Calculated properties

With r2SCAN on r2SCAN+rVV10 geometries, we obtain for an Al atom (bonded to C and 2 Cl, and to 3 Ru of the surface) of intact adsorbed AlMeCl2 on clean Ru(0001) surface (coverage 0.99 per nm²) (remark: at best metastable, as a reacted form is lower) a net Bader charge of the aluminum atom in the ground state of 2.14 e, a Q_Bader of Al (final state, incl. core-hole charge) of 1.58 e and an adsorbate Bader electron gain in the core-hole state (overstates charge transfer) of 1.27.

Calculations on B on Al's site next to Ge on Al's site in wurtzite AlN [P63mc] (charge +1) with r²SCAN yield an atoms-in-molecules (AIM) charge of one aluminum atom 3.8 Å from the defect's center of 2.41 e, a q_Bader(Al) averaged over 2 atoms 4.0 Å from the defect center of 2.41 e and a q_Bader(Al) averaged over 2 atoms 4.3 Å from the defect center of 2.41 e.

Calculations on a surface Al atom (bonded to 9 Al, and to Si of the adsorbate; 0.2 Å above the adsorbate-free surface's top heavy atom) beside reacted Si2Cl6 (split into Cl5Si2 (on Al) and Cl (on Al)) on clean Al(111) surface (coverage 0.91 per nm²) with r2SCAN on r2SCAN+rVV10 geometries (remark: other products may be lower) yield a net Bader charge of the aluminum atom in the ground state of 0.53 e and a Q_Bader of Al (final state, incl. core-hole charge) of -1.02 e.

Calculations on a surface Al atom (bonded to 6 Ni and 2 Al, and to N of the adsorbate; 0.2 Å above the adsorbate-free surface's top heavy atom) beside intact adsorbed EtNH2 on pristine NiAl (110) facet (coverage 1.08 per nm²) with r2SCAN on r2SCAN+rVV10 geometries yield a net Bader charge of the aluminum atom in the ground state of 1.77 e and a Q_Bader of Al (final state, incl. core-hole charge) of 0.35 e.

With r2SCAN on r2SCAN+rVV10 geometries, we obtain for an Al atom (bonded to C and 2 Cl, and to Si of the surface) of intact adsorbed AlMeCl2 on bare (010) surface of NiSi (space group Pnma, b < a and b < c) (coverage 0.89 per nm²) (remark: the thin slab distorts; the surface is metastable, as it has a lower form; at best metastable, as a reacted form is lower) a net Bader charge of the aluminum atom in the ground state of 2.17 e, a Q_Bader of Al (final state, incl. core-hole charge) of 1.46 e and an adsorbate Bader electron gain in the core-hole state (overstates charge transfer) of 1.36.

Calculations on an Al atom (in C4H10Al; bonded to 2 C, and to 2 O of the surface) of the adsorbed product of the step O-H* + AlEt3 → O-AlEt2* + C2H6 on hexagonal La2O3(0001) hydroxylated to 10.0 OH groups/nm² (coverage 0.83 per nm²) with r2SCAN on r2SCAN+rVV10 geometries (remark: one of several forms of this termination; the surface is metastable, as it has a lower form; the product may have lower forms) yield a net Bader charge of the aluminum atom in the ground state of 2.36 e.

With r2SCAN on r2SCAN+rVV10 geometries, we obtain for an Al atom (bonded to 3 Cl, and to O of the surface) of intact adsorbed AlCl3 on β-Si3N4(0001) with 6.0 OH and 6.0 NH per nm² (coverage 0.67 per nm²) (remark: the surface is metastable, as it has a lower form; a bond of the surface opens) a net Bader charge of the aluminum atom in the ground state of 2.42 e, a Q_Bader of Al (final state, incl. core-hole charge) of 2.67 e and an adsorbate Bader electron gain in the core-hole state (overstates charge transfer) of 0.17.